Task: estimate the r²SCAN+rVV10 result for CsCaErBr6 (space group P312).
Answer: average QTAIM atomic volume of Cs 40.3 Å^3, average QTAIM atomic volume of Ca 13.7 Å^3, average QTAIM atomic volume of Er 15.1 Å^3 and average QTAIM atomic volume of Br 43.0 Å^3

Task: estimate the r2SCAN result for GdOs₂Al₂B (space group No. 123).
Answer: average QTAIM atomic volume of Gd 17.7 Å^3, average QTAIM atomic volume of Os 24.3 Å^3, average QTAIM atomic volume of Al 10.9 Å^3 and average QTAIM atomic volume of B 8.4 Å^3

Q: What does r²SCAN+rVV10 give for CsK2AgO2 (space group I4/mmm)?
A: The average QTAIM atomic volume of Cs is 35.8 Å^3, the average QTAIM atomic volume of K is 19.4 Å^3, the average QTAIM atomic volume of Ag is 30.0 Å^3 and the average QTAIM atomic volume of O is 17.2 Å^3.

Q: What does r2SCAN give for SrRh₂Ga₂B (space group No. 123)?
A: The average QTAIM atomic volume of Sr is 17.9 Å^3, the average QTAIM atomic volume of Rh is 18.6 Å^3, the average QTAIM atomic volume of Ga is 18.4 Å^3 and the average QTAIM atomic volume of B is 9.1 Å^3.

Task: estimate the r2SCAN result for YbCdTiSbO₇ (space group No. 74).
Answer: average QTAIM atomic volume of Yb 12.5 Å^3, average QTAIM atomic volume of Cd 14.2 Å^3, average QTAIM atomic volume of Ti 6.7 Å^3, average QTAIM atomic volume of Sb 8.7 Å^3 and average QTAIM atomic volume of O 12.8 Å^3

Task: estimate the r2SCAN result for Pd₂AuBi (space group No. 225).
Answer: average QTAIM atomic volume of Pd 16.9 Å^3, average QTAIM atomic volume of Au 19.4 Å^3 and average QTAIM atomic volume of Bi 19.7 Å^3

Q: What does r2SCAN give for indium tantalate (space group No. 12)?
A: The average QTAIM atomic volume of In is 12.4 Å^3, the average QTAIM atomic volume of Ta is 9.6 Å^3 and the average QTAIM atomic volume of O is 15.4 Å^3.

Task: estimate the r2SCAN result for Na₆BeS₄ (space group No. 186).
Answer: average QTAIM atomic volume of Na 9.8 Å^3, average QTAIM atomic volume of Be 2.2 Å^3 and average QTAIM atomic volume of S 39.6 Å^3

Task: estimate the r²SCAN+U result for Sr2NbVO6 (space group C2/m).
Answer: average QTAIM atomic volume of Sr 15.8 Å^3, average QTAIM atomic volume of Nb 8.7 Å^3, average QTAIM atomic volume of V 7.6 Å^3 and average QTAIM atomic volume of O 12.8 Å^3

Task: estimate the r2SCAN result for MgSnGeO₅ (space group No. 15).
Answer: average QTAIM atomic volume of Mg 5.7 Å^3, average QTAIM atomic volume of Sn 9.7 Å^3, average QTAIM atomic volume of Ge 7.7 Å^3 and average QTAIM atomic volume of O 14.4 Å^3

Q: What does r2SCAN give for La₂Pt₄GaSi₃ (space group No. 115)?
A: The average QTAIM atomic volume of La is 20.1 Å^3, the average QTAIM atomic volume of Pt is 23.3 Å^3, the average QTAIM atomic volume of Ga is 13.2 Å^3 and the average QTAIM atomic volume of Si is 13.0 Å^3.

Task: estimate the r2SCAN result for Sr2Zn4InGe3 (space group P-4m2).
Answer: average QTAIM atomic volume of Sr 19.2 Å^3, average QTAIM atomic volume of Zn 17.6 Å^3, average QTAIM atomic volume of In 24.5 Å^3 and average QTAIM atomic volume of Ge 25.5 Å^3

Task: estimate the r²SCAN+rVV10 result for Cs₃Bi₂Br₆Cl₃ (space group No. 164).
Answer: average QTAIM atomic volume of Cs 40.1 Å^3, average QTAIM atomic volume of Bi 21.0 Å^3, average QTAIM atomic volume of Br 39.6 Å^3 and average QTAIM atomic volume of Cl 34.1 Å^3

Task: estimate the r²SCAN+rVV10 result for La₃YP₄ (space group No. 65).
Answer: average QTAIM atomic volume of La 21.9 Å^3, average QTAIM atomic volume of Y 16.0 Å^3 and average QTAIM atomic volume of P 32.4 Å^3

Q: What does r2SCAN give for SrSn₈ (space group No. 139)?
A: The average QTAIM atomic volume of Sr is 21.1 Å^3 and the average QTAIM atomic volume of Sn is 29.6 Å^3.

Task: estimate the r²SCAN+U+rVV10 result for Cr3SeBr7 (space group P3m1).
Answer: average QTAIM atomic volume of Cr 10.3 Å^3, average QTAIM atomic volume of Se 29.4 Å^3 and average QTAIM atomic volume of Br 31.3 Å^3

Q: What does r2SCAN give for BaCaMgAu2 (space group I-4m2)?
A: The average QTAIM atomic volume of Ba is 29.5 Å^3, the average QTAIM atomic volume of Ca is 15.1 Å^3, the average QTAIM atomic volume of Mg is 11.7 Å^3 and the average QTAIM atomic volume of Au is 42.0 Å^3.

Task: estimate the r2SCAN result for SrCrN₃ (space group No. 63).
Answer: average QTAIM atomic volume of Sr 17.8 Å^3, average QTAIM atomic volume of Cr 9.1 Å^3 and average QTAIM atomic volume of N 14.2 Å^3

Task: estimate the r²SCAN+rVV10 result for HfSnCl₆ (space group No. 163).
Answer: average QTAIM atomic volume of Hf 11.5 Å^3, average QTAIM atomic volume of Sn 22.1 Å^3 and average QTAIM atomic volume of Cl 32.3 Å^3

Task: estimate the r2SCAN result for Sr₂CoPdN (space group No. 123).
Answer: average QTAIM atomic volume of Sr 18.4 Å^3, average QTAIM atomic volume of Co 18.5 Å^3, average QTAIM atomic volume of Pd 32.6 Å^3 and average QTAIM atomic volume of N 14.4 Å^3

Q: What does r2SCAN give for Na3ZrV2Se6 (space group C2/m)?
A: The average QTAIM atomic volume of Na is 9.3 Å^3, the average QTAIM atomic volume of Zr is 13.3 Å^3, the average QTAIM atomic volume of V is 11.5 Å^3 and the average QTAIM atomic volume of Se is 32.8 Å^3.

Task: estimate the r²SCAN+U result for Tl₃CuZn₂F₉ (space group No. 12).
Answer: average QTAIM atomic volume of Tl 24.0 Å^3, average QTAIM atomic volume of Cu 9.0 Å^3, average QTAIM atomic volume of Zn 8.6 Å^3 and average QTAIM atomic volume of F 12.5 Å^3

Task: estimate the r2SCAN result for SrBi(CO₃)₂ (space group No. 15).
Answer: average QTAIM atomic volume of Sr 15.9 Å^3, average QTAIM atomic volume of Bi 24.1 Å^3, average QTAIM atomic volume of C 3.0 Å^3 and average QTAIM atomic volume of O 14.7 Å^3

Q: What does r²SCAN+rVV10 give for CsRb₂ThI₈ (space group No. 10)?
A: The average QTAIM atomic volume of Cs is 43.0 Å^3, the average QTAIM atomic volume of Rb is 29.0 Å^3, the average QTAIM atomic volume of Th is 22.8 Å^3 and the average QTAIM atomic volume of I is 51.9 Å^3.

Task: estimate the r²SCAN+rVV10 result for silver sulphide (space group No. 129).
Answer: average QTAIM atomic volume of Ag 21.1 Å^3 and average QTAIM atomic volume of S 22.4 Å^3

Q: What does r2SCAN give for Li₃Cu₂Ge₂ (space group No. 166)?
A: The average QTAIM atomic volume of Li is 3.4 Å^3, the average QTAIM atomic volume of Cu is 17.5 Å^3 and the average QTAIM atomic volume of Ge is 24.6 Å^3.

Task: estimate the r2SCAN result for Ba₃MnN₄ (space group No. 61).
Answer: average QTAIM atomic volume of Ba 26.0 Å^3, average QTAIM atomic volume of Mn 7.9 Å^3 and average QTAIM atomic volume of N 17.8 Å^3

Task: estimate the r²SCAN+rVV10 result for Cs2InAs (space group Amm2).
Answer: average QTAIM atomic volume of Cs 43.0 Å^3, average QTAIM atomic volume of In 40.7 Å^3 and average QTAIM atomic volume of As 43.9 Å^3

Task: estimate the r2SCAN result for BiMgRuO₆ (space group No. 163).
Answer: average QTAIM atomic volume of Bi 13.1 Å^3, average QTAIM atomic volume of Mg 5.1 Å^3, average QTAIM atomic volume of Ru 9.7 Å^3 and average QTAIM atomic volume of O 13.2 Å^3

Task: estimate the r²SCAN+U result for Sr₂Co₂O₅ (space group No. 6).
Answer: average QTAIM atomic volume of Sr 15.8 Å^3, average QTAIM atomic volume of Co 9.4 Å^3 and average QTAIM atomic volume of O 13.8 Å^3

Task: estimate the r2SCAN result for Y2RhZn (space group P21/m).
Answer: average QTAIM atomic volume of Y 17.1 Å^3, average QTAIM atomic volume of Rh 30.6 Å^3 and average QTAIM atomic volume of Zn 24.1 Å^3

Q: What does r²SCAN+rVV10 give for Sr₂LaNpP₄ (space group No. 10)?
A: The average QTAIM atomic volume of Sr is 19.6 Å^3, the average QTAIM atomic volume of La is 21.8 Å^3, the average QTAIM atomic volume of Np is 20.7 Å^3 and the average QTAIM atomic volume of P is 33.3 Å^3.